{"compound": "the 180° domain wall on (010) in polar orthorhombic (Pca21) HfO2", "system": "with the tetragonal pattern kept and the polar layers shifted by half a cell", "method": "r²SCAN+rVV10", "remark": "not checked against measurements", "DW energy [mJ/m²]": 404, "E_m of the whole wall for one step, with O retained in its cation tetrahedron [mJ/m²]": 82.0, "polarisation jump ΔP across the wall, oxygen not leaving its cation tetrahedron [μC/cm²]": 108.0, "expansion normal to the domain wall [pm]": 8}
{"compound": "180° polarization domain wall on the (110) plane of orthorhombic Hf₀.₅Zr₀.₅O₂ (space group No. 29, Pca2_1)", "system": "with the tetragonal pattern kept and the polar layers shifted by half a cell, cations ordered in planes that alternate along c", "method": "HSE06 on r²SCAN+rVV10 geometries", "remark": "not checked against measurements", "DW energy [mJ/m²]": 341.2, "E_m of the whole wall for one step, with O retained in its cation tetrahedron [mJ/m²]": 19.8}
{"compound": "the 180° domain wall on (010) in polar orthorhombic (Pca21) ZrO2", "system": "with the tetragonal pattern reversed and the polar layers in register, which is locally Pbca, strained across the polar axis by 0% along a and -1.5% along b", "method": "r²SCAN+rVV10", "remark": "not checked against measurements", "DW energy [mJ/m²]": -40.9, "E_m of the whole wall for one step, with O retained in its cation tetrahedron [mJ/m²]": 502.9, "electric field at which the rigid-wall migration barrier vanishes at 0 K, with oxygen staying inside its cation tetrahedron [MV/cm]": 26, "polarisation jump ΔP across the wall, oxygen not leaving its cation tetrahedron [μC/cm²]": 113.4, "expansion normal to the domain wall [pm]": -4}